First-principles data

Task: estimate the r2SCAN+rVV10 result for one Se atom on free-standing monolayer h-BN with a four-vacancy pore of one removed N and its three neighbours, its 6 rim atoms exchanged for O (remark: not checked against measurements).
Answer: further energy gain over its best ordinary site (at a site away from the opening, at coarser settings) 0.21 eV